DFT results

DFT-r2SCAN predicts that the (100) surface of RbSrCl3 (Pnma, orthorhombic) (7.9 Å film) has an average nearest-neighbor distance ⟨d_NN⟩ of 2.886 Å, a slab thickness between the outermost nuclei of 6.643 Å and a closest atom–atom distance of 2.758 Å.
DFT-r2SCAN gives the (010) surface of Zr2Co2Al (Immm, orthorhombic) (7.8 Å film) an average nearest-neighbor distance ⟨d_NN⟩ of 2.407 Å, a slab thickness between the outermost nuclei of 6.993 Å and a closest atom–atom distance of 2.143 Å.
DFT-r2SCAN gives the (110) surface of YbPb (P4/mmm, tetragonal) (5.0 Å film) an average nearest-neighbor distance ⟨d_NN⟩ of 3.263 Å, a slab thickness between the outermost nuclei of 2.558 Å and a closest atom–atom distance of 3.263 Å.
DFT-r2SCAN predicts that the (100) surface of MgGa2SiN4 (I-42m, tetragonal) (9.1 Å film) has an average nearest-neighbor distance ⟨d_NN⟩ of 1.815 Å, a slab thickness between the outermost nuclei of 8.760 Å and a closest atom–atom distance of 1.699 Å.
DFT-r2SCAN predicts that the (001) surface of Ni2HfSi (Pmma, orthorhombic) (6.0 Å film) has an average nearest-neighbor distance ⟨d_NN⟩ of 2.392 Å, a slab thickness between the outermost nuclei of 4.191 Å and a closest atom–atom distance of 2.306 Å.
DFT-r2SCAN gives the (11-20) surface of BaSrIrGa (R3m, rhombohedral) (4.3 Å film) an average nearest-neighbor distance ⟨d_NN⟩ of 2.698 Å, a slab thickness between the outermost nuclei of 2.980 Å and a closest atom–atom distance of 2.406 Å.
DFT-r2SCAN predicts that the (0001) surface of MoGe2 (P6222, hexagonal) (6.7 Å film) has an average nearest-neighbor distance ⟨d_NN⟩ of 2.562 Å, a slab thickness between the outermost nuclei of 4.694 Å and a closest atom–atom distance of 2.500 Å.
DFT-r2SCAN predicts that the (001) surface of Pd3Ag2Sn (P2/m, monoclinic) (20.8 Å film) has an average nearest-neighbor distance ⟨d_NN⟩ of 2.751 Å, a slab thickness between the outermost nuclei of 18.83 Å and a closest atom–atom distance of 2.704 Å.
DFT-r2SCAN predicts that the (110) surface of Cs3BP2 (C2/c, monoclinic) (13.2 Å film) has an average nearest-neighbor distance ⟨d_NN⟩ of 2.601 Å, a slab thickness between the outermost nuclei of 11.54 Å and a closest atom–atom distance of 1.765 Å.
DFT-r2SCAN predicts that the (11-20) surface of PtNiAgAl3 (P3m1) (7.2 Å film) has an average nearest-neighbor distance ⟨d_NN⟩ of 2.478 Å, a slab thickness between the outermost nuclei of 5.986 Å and a closest atom–atom distance of 2.347 Å.
DFT-r2SCAN gives the (110) surface of BaPtIn2 (Cmcm, orthorhombic) (8.4 Å film) an average nearest-neighbor distance ⟨d_NN⟩ of 2.852 Å, a slab thickness between the outermost nuclei of 6.447 Å and a closest atom–atom distance of 2.717 Å.
DFT-r2SCAN gives the (100) surface of SrLa5Au6 (Cmmm, orthorhombic) (7.9 Å film) an average nearest-neighbor distance ⟨d_NN⟩ of 3.130 Å, a slab thickness between the outermost nuclei of 6.087 Å and a closest atom–atom distance of 3.050 Å.
r2SCAN+D3(BJ) predicts that a 2D sheet of 4Ha-TaSe2 (4 layers) has an average nearest-neighbor distance ⟨d_NN⟩ of 2.592 Å, an out-of-plane distance between the outermost atoms of 22.59 Å and an average interlayer distance d of 6.422 Å.
DFT-PBEsol predicts that a thin (11-20)-oriented layer of La3ZnN (about 11 Å thick (on the ordered crystal's own axes), with Nd for the outermost La) has an average nearest-neighbor distance ⟨d_NN⟩ of 2.567 Å, an out-of-plane distance between the outermost atoms of 9.354 Å and a minimum distance d_min from a substitution site to any atom in the rest of the slab of 2.257 Å.
DFT-r2SCAN predicts that the (11-20) surface of La2Y3 (R-3m, rhombohedral) (7.2 Å film) has an average nearest-neighbor distance ⟨d_NN⟩ of 3.489 Å, a slab thickness between the outermost nuclei of 5.386 Å and a closest atom–atom distance of 3.435 Å.
r2SCAN+D3(BJ) gives a 2D sheet of ordered MoSe1.6Te0.4 (Cm, monoclinic) (1 layer) an average nearest-neighbor distance ⟨d_NN⟩ of 2.548 Å, an out-of-plane distance between the outermost atoms of 3.842 Å, a lattice parameter a of 3.350 Å and a unit-cell parameter b of 28.94 Å.